First-principles data

We ran BEEF-vdW on Ba4Cd3Pt4Zn (space group Imm2, orthorhombic) and found that its electronic DOS in a window of about ±0.4 eV centered on the Fermi energy is 0.443 states/eV per atom and its energy of mixing ΔE_mix (reference states: BaPtZn and BaPtCd, both in space group P63/mmc) is 3.842 meV/atom. We ran HSE06 on As2NaO7Y (space group C2, monoclinic) (+2% [100] uniaxial strain, lateral dimensions fixed) and found that its theoretical smallest direct gap is 5.810 eV. We ran GGA-PBEsol on Lu4O4H3F (space group Pm) and found that its static dielectric constant ε0 is 14.5. When N4NbRuTi2 (space group P3m1, trigonal) is calculated with r²SCAN (remark: doubtful), the room-temperature resistivity is 163.2 μΩ cm. We ran r²SCAN on CoCs2FS2 (space group P-3m1, trigonal) and found that its static dielectric constant ε0 is 10.8. When AsCsMn (space group P4/nmm, tetragonal) is calculated with rVV10 (remark: not the ground state), the mean atomic volume is 31.5 Å³ per atom. We ran GGA-PBEsol on Al2PSb (space group Pmc21) (+1% biaxial strain in the (001) plane) and found that its strain energy is 2.157 meV/atom and its mean in-plane stress σ∥ (positive = tensile) is 1.431 GPa. When Si2TiV2Zr (space group I4mm, tetragonal) is calculated with GGA-PBEsol, the theoretical E_gap is 0.00 eV.